Calculated properties

Calculations on Hf2S2SeTe (P3m1) (+2.4% biaxial strain in the (0001) plane) with rev-vdW-DF2 (remark: doubtful) yield a density of states within about 0.2 eV of the Fermi energy of 0.278 states/eV per atom.

As measured, WB (Cmcm) has a melting point of 2800 °C (β). Calculations on β-tungsten monoboride (#63) with DFT-r2SCAN yield a density of states within about 0.2 eV of the Fermi energy of 0.374 states/eV per atom, an avg. Fermi velocity v_F of 6.986 10⁵ m/s and a melting temperature of 2697 K.

Calculations on an atomically thin sheet of ReMoS4 (ε_biax = +1.5% in plane) with r²SCAN+SOC yield a density of states within about 0.2 eV of the Fermi energy of 0.493 states/eV per atom.

With DFT-PBE, we obtain for VWAs2Cl2 (#187) (at a pressure of 4 GPa) a density of states within about 0.2 eV of the Fermi energy of 0.588 states/eV per atom.

Calculations on ScTe2Sb3Se (#160) (under biaxial strain of -1% in the (10-10) plane) with DFT (LDA) (remark: doubtful) yield a density of states within about 0.2 eV of the Fermi energy of 0.159 states/eV per atom.

Calculations on nickel germanide (#62) (in the unit cell of NiSi) with DFT (LDA) yield a density of states within about 0.2 eV of the Fermi energy of 0.229 states/eV per atom.

Calculations on AlNb (#65) with WC yield a density of states within about 0.2 eV of the Fermi energy of 0.454 states/eV per atom and an avg. Fermi velocity v_F of 5.412 10⁵ m/s.

With DFT-PBE, we obtain for CsCl-type ZnEr a density of states within about 0.2 eV of the Fermi energy of 7.968 states/eV per atom, an avg. Fermi velocity v_F of 0.468 10⁵ m/s, a spin polarization ratio near the Fermi energy of -92.27 % and a maximum local spin moment of 2.404 μ_B.

With DFT (LDA), we obtain for an atomically thin sheet of PtHfSe3Te (remark: doubtful) a density of states within about 0.2 eV of the Fermi energy of 0.152 states/eV per atom.

With DFT-PBEsol, we obtain for WNbAsP3 (#8) (at a pressure of 4 GPa) a density of states within about 0.2 eV of the Fermi energy of 0.387 states/eV per atom.

With DFT (LDA), we obtain for CrWTaC (#164) (uniaxial strain ∥ [0001]: +1.2%) a density of states within about 0.2 eV of the Fermi energy of 0.839 states/eV per atom, a strain energy of 1.795 meV/atom and a σ_uniaxial (tensile > 0) of 4.153 GPa.

With PBE+D3(BJ), we obtain for Al5Cd (#10) (remark: doubtful: the k-mesh, or the interpolation on it, may be too coarse) a density of states within about 0.2 eV of the Fermi energy of 0.387 states/eV per atom.

Calculations on SrAlGe (P-6m2) with DFT-PBEsol yield a density of states within about 0.2 eV of the Fermi energy of 0.408 states/eV per atom and an avg. Fermi velocity v_F of 5.994 10⁵ m/s.

With DFT-PBE, we obtain for PdNiGeSi (Pmn21) (+0.5% biaxial strain in the (100) plane) a density of states within about 0.2 eV of the Fermi energy of 0.324 states/eV per atom, a strain energy of 0.223 meV/atom and an average in-plane stress (tensile positive) of 0.446 GPa.

With DFT-PBE, we obtain for V3NbC2N2 (#25) (in the unit cell of NbW3C2N2) a density of states within about 0.2 eV of the Fermi energy of 0.827 states/eV per atom.

Calculations on iron(II) sulfide (#194) with DFT-PBEsol yield a density of states within about 0.2 eV of the Fermi energy of 1.056 states/eV per atom and an avg. Fermi velocity v_F of 2.647 10⁵ m/s.